Computed values

According to r2SCAN, CaRh₆Ge₄ in P6̄m2 has an interband contribution to ε2 at 0.5 eV of 41, an interband contribution to ε2 at 0.75 eV of 41, an interband contribution to ε2 at 1 eV of 40, an interband contribution to ε2 at 1.25 eV of 31, an interband contribution to ε2 at 1.5 eV of 25 and an interband contribution to ε2 at 2 eV of 22.
According to r2SCAN, double perovskite Ba₂ErRuO₆ has a Weiss constant θ without 4f-electron moments of -274 K.